MgPb2SnTe4 (P2/m), Au substituting for Pb (site 1 of 2), 1 in 8 by TASK -> theoretical widest gap near the Fermi level 0.394 eV, theoretical gap between filled and empty levels 0.000 eV
α-gallium sesquioxide (R-3c) by PBE0 -> theoretical widest gap near the Fermi level 5.372 eV, theoretical gap between filled and empty levels 5.372 eV; vs measured: band gap 5.1 eV (α, corundum)
Ba3NiO4 (R-3c), Al substituting for Ni, 1 in 4 by DFT-PBEsol (remark: doubtful: the run may have ended in a false, metastable or unconverged electronic or spin state) -> theoretical widest gap near the Fermi level 0.644 eV, theoretical gap between filled and empty levels 0.000 eV
cesium aluminum hydride (CsAlH2) (Cmcm) by DD-r2SCANH -> theoretical widest gap near the Fermi level 1.968 eV, theoretical gap between filled and empty levels 1.968 eV